DFT results

- AlF adsorbed on Al-terminated D023-ZrAl₃(110): rev-vdW-DF2 (remark: this method missed its lab check) E_ads (negative if bound) -1.65 eV, formation energy (reference species: Al(s), HF(g), H₂(g)) -1.59 eV
- Sn(NMe2)4 adsorbed on bare β-Si3N4(0001), not dissociated, surface concentration 0.67E14 cm-2: r2SCAN+rVV10 (remark: not checked against measurements; the surface is metastable, as it has a lower form) adsorption energy E_ads (negative = exothermic) -5.89 eV
- phenol adsorbed on Si(111), with one H on each top Si atom, not dissociated, surface concentration 0.87E14 cm-2: RPBE-D3//r2SCAN+rVV10 (remark: not checked against measurements) adsorption energy E_ads (negative = exothermic) -0.38 eV
- Zr(NMe2)4 adsorbed on hydroxylated β-Ga2O3(010), with 5.8 terminal OH and 5.8 bridging OH per nm², coverage 0.73 per nm², intact: HSE06-D3//r2SCAN+rVV10 (remark: not checked against measurements; at best metastable, as a reacted form is lower in r2SCAN+rVV10) adsorption energy E_ads (negative = exothermic) -1.80 eV
- AlCl₃ on iodine-covered, Al-terminated θ-CuAl₂(001) (I coverage 6.8 nm⁻²), slab cell with a surface area of 1.46 nm²: rev-vdW-DF2 (remark: this method missed its lab check on clean surfaces; the surface itself rearranges) E_ads (negative if bound) -0.74 eV
- Si₂H₆ adsorbed on Si-terminated NbSi₂(101̄2) with 13.7 × 10¹⁴ atoms/cm² of predeposited Si, slab cell with a surface area of 1.53 nm²: optB88-vdW//rev-vdW-DF2 (remark: the same calculation in rev-vdW-DF2 missed its lab check on clean surfaces; the layer has a lower arrangement that the search missed) E_ads (negative if bound) -0.54 eV
- CH₃(ads) on bare monoclinic-phase ZrO₂(1̄11), not dissociated, surface concentration 0.75E14 cm-2: rev-vdW-DF2//r2SCAN+rVV10 (remark: not checked against measurements) adsorption energy E_ads (negative = exothermic) -0.45 eV
- BF₃ adsorbed on a bare InP(110) slab, not dissociated, surface concentration 0.68E14 cm-2: HSE06-D3//r2SCAN+rVV10 (remark: the same calculation in r2SCAN+rVV10 missed its lab check) adsorption energy E_ads (negative = exothermic) -0.76 eV
- CoCp(CO)2 adsorbed on GaN(0001), with NH2 on three in four of the top Ga atoms and NH3 on the rest, not dissociated, surface concentration 0.95E14 cm-2: ωB97M-V//r2SCAN+rVV10 (remark: not checked against measurements; the slab has an unscreened polarization field) adsorption energy E_ads (negative = exothermic) -0.64 eV
- hexafluorobutadiene adsorbed on hydroxylated monoclinic HfO2(001), with 7.6 bridging OH per nm², not dissociated, surface concentration 0.95E14 cm-2: HSE06-D3//r2SCAN+rVV10 (remark: not checked against measurements; at best metastable, as a reacted form is lower in r2SCAN+rVV10) adsorption energy E_ads (negative = exothermic) -0.67 eV
- Mo(CO)₆ on fluorinated bixbyite Y₂O₃(111) (3.1 bridging F/nm²), not dissociated, surface concentration 0.52E14 cm-2: ωB97M-V//r2SCAN+rVV10 (remark: not checked against measurements; a bond of the surface opens) adsorption energy E_ads (negative = exothermic) -1.09 eV
- atomic F adsorbed on Si-terminated PtSi(011) (axes b < a < c) precovered with 10.1 Si per nm², 1.58 nm² cell: r2SCAN+rVV10//rev-vdW-DF2 (remark: the same calculation in rev-vdW-DF2 missed its lab check on clean surfaces) E_ads (negative if bound) -5.43 eV, adsorption energy difference from the bare surface (positive if weaker) 0.28 eV
- HI adsorbed on Ru(0001) precovered with 5.9 C2H5 per nm², 1.02 nm² cell: r2SCAN+rVV10//rev-vdW-DF2 (remark: the same calculation in rev-vdW-DF2 missed its lab check on clean surfaces) E_ads (negative if bound) -0.29 eV
- WF₆ on clean Ge(111)-(2×2) with adatoms and rest atoms, not dissociated, surface concentration 0.60E14 cm-2: ωB97M-V//r2SCAN+rVV10 (remark: the same calculation in r2SCAN+rVV10 missed its lab check) adsorption energy E_ads (negative = exothermic) -0.73 eV
- Ir(CH₂CHCH₂)₃ on CO-precovered Ir(211) (7.7 CO/nm²), slab cell with a surface area of 1.82 nm²: RPBE//rev-vdW-DF2 (remark: the same calculation in rev-vdW-DF2 missed its lab check on clean surfaces) E_ads (negative if bound) 1.54 eV, adsorption energy difference from the bare surface (positive if weaker) 4.39 eV
- CH3 adsorbed on Al-terminated RuAl(100) precovered with 2.5 Me-amd per nm², 1.61 nm² cell, Me-amd: N,N'-dimethylacetamidinate: r2SCAN+rVV10//rev-vdW-DF2 (remark: the same calculation in rev-vdW-DF2 missed its lab check on clean surfaces) E_ads (negative if bound) -2.20 eV
- SiH₃CH₃ adsorbed on Cl-precovered (9.9 nm⁻²) Si-terminated CoSi₂(111), slab cell with a surface area of 1.12 nm²: r2SCAN+rVV10//rev-vdW-DF2 (remark: the same calculation in rev-vdW-DF2 missed its lab check on clean surfaces; the surface itself rearranges; the layer has a lower arrangement that the search missed; may include a further rebuilding of the surface) E_ads (negative if bound) -0.24 eV, adsorption energy difference from the bare surface (positive if weaker) 0.04 eV
- SiCl3OC(CH3)(CHC(CH3)(O)) adsorbed on Ni/Si-terminated NiSi(010) (axes b < a < c): r2SCAN+rVV10//rev-vdW-DF2 (remark: the same calculation in rev-vdW-DF2 missed its lab check; a lower, chelated state may have been missed) E_ads (negative if bound) -2.86 eV, formation energy with gas-phase CH₄, H₂O, SiH₄, HCl and H₂ molecules as reference 0.17 eV
- XeF₂ adsorbed on fluorinated rutile SnO₂(110) with 4.7 terminal and 4.7 bridging F per nm², not dissociated, surface concentration 0.78E14 cm-2: HSE06-D3//r2SCAN+rVV10 (remark: not checked against measurements; depends on the slab's thickness) adsorption energy E_ads (negative = exothermic) -0.44 eV
- Al(CH₃CH(CH₂)CH₃)2(CH₂CHCH₂) on an Al-terminated Ni₂Al₃(101̄1) slab: optB88-vdW//rev-vdW-DF2 (remark: the same calculation in rev-vdW-DF2 missed its lab check; some starts fell apart, so it may be short-lived) E_ads (negative if bound) -2.53 eV, formation energy (reference species: Al(s), CH₄(g), H₂(g)) 5.71 eV
- O₃ adsorbed on a bare InAs(110) slab, not dissociated, surface concentration 0.64E14 cm-2: rev-vdW-DF2//r2SCAN+rVV10 (remark: the same calculation in r2SCAN+rVV10 missed its lab check; at best metastable, as a reacted form is lower in r2SCAN+rVV10; a bond of the surface opens) adsorption energy E_ads (negative = exothermic) -2.13 eV
- Rh(CH2CHCH2)(CO)2 adsorbed on Rh(111) precovered with 7.9 O per nm², 1.01 nm² cell: rev-vdW-DF2 (remark: this method missed its lab check on clean surfaces; the layer rearranges into a higher form than its reference, and a lower one may exist; the search may have missed a lower arrangement of the layer) E_ads (negative if bound) -2.05 eV, adsorption energy difference from the bare surface (positive if weaker) 1.22 eV
- iPrOH adsorbed on bare wurtzite ZnO(10-10), not dissociated, surface concentration 0.75E14 cm-2: HSE06-D3//r2SCAN+rVV10 adsorption energy E_ads (negative = exothermic) -1.57 eV
- cyclo[CH₂CH₂CH₂CH₂CHCH] adsorbate on the Mo/Si-terminated (110) surface of the tetragonal polymorph of MoSi₂: optB88-vdW//rev-vdW-DF2 (remark: the same calculation in rev-vdW-DF2 missed its lab check) E_ads (negative if bound) -1.29 eV, E_form using CH₄ gas and H₂ gas as references 3.92 eV